Crystal & Symmetry & System & Method & Remark & Result & experiment \\
\hline
Sr$_{4}$Ga$_{3}$Si & Pmm2 & - & r2SCAN & - & incompressibility 35 GPa & - \\
Zr2PtSi2 & Immm & (121) surface & r2SCAN & - & E$_{vac}$ − E$_{F}$ 4.18 eV & - \\
InGa(BO$_{3}$)$_{2}$ & R-3 & - & r2SCAN & - & E$_{b}$ (hydrogenic donor) 104.8 meV; donor Bohr radius 7.3 Å; static relative permittivity ε$_{r}$ screening a point charge 9.6 & - \\
Ruddlesden-Popper Ba2ZrO4 & I4/mmm & - & r2SCAN+rVV10 & - & density 6.08 g/cm3; energy above the lowest-energy combination of other phases -8 meV per atom; cohesive energy (E$_{coh}$) 6.57 eV/atom & - \\
Sr$_{3}$InO & Pm-3m & - & r2SCAN+rVV10 & - & average volume per atom 27.8 Å³/atom & - \\
Zr$_{5}$CuSb$_{3}$(11-20) surface & P6$_{3}$/mcm & - & r2SCAN & - & E$_{vac}$ − E$_{F}$ 4.01 eV & - \\
CdSnP$_{2}$ chalcopyrite(001) surface & - & - & the study of adsorption in HSE06 (starting from r2SCAN's structures) & - & CO adsorption energy (HSE06) -0.16 eV & - \\
Ca$_{2}$CrNbO$_{6}$(11-1) surface & P2$_{1}$/c & - & r2SCAN & - & specific surface energy 1.43 J m⁻² & - \\
Zr9Mo4Fe & P63/mmc & - & r2SCAN & the magnetic order is undecided & magnetic moment 0.08 μB per atom & - \\
Th$_{2}$CN & R-3m & - & PBEsol & - & density 11.36 g/cm3; energy above the lowest-energy combination of other phases 7 meV per atom; N(E$_{F}$) 0.36 per eV per atom & - \\
BiCr8Mo7F48 & R-3 & - & r2SCAN+U & - & average volume per atom 13.1 Å³/atom & - \\
Ca$_{2}$RhZn$_{6}$ & R-3m & - & r2SCAN & - & magnetic moment 0.00 μB per atom & - \\
pyrochlore Lu$_{2}$Sn$_{2}$O$_{7}$ & - & - & an estimate of Ce³⁺'s light (r2SCAN+U ΔSCF and a learned potential's force constants) & - & estimated Stokes shift for trivalent cerium 0.35 eV; predicted full width at half maximum of each of the two Ce³⁺ emission sub-bands at 300 K 262 meV & - \\
Bi2GeTe4 & R3m & (0001) surface & r2SCAN+D4 & - & specific surface energy 0.14 J m⁻² & - \\
wurtzite LiBr & - & - & r2SCAN+rVV10 & - & incompressibility 22 GPa & LiBr (Fm-3m): bulk modulus = 23 GPa (298 K) \\
Ca$_{2}$Au$_{3}$(010) surface & Immm & - & r2SCAN & - & specific surface energy 0.82 J m⁻² & - \\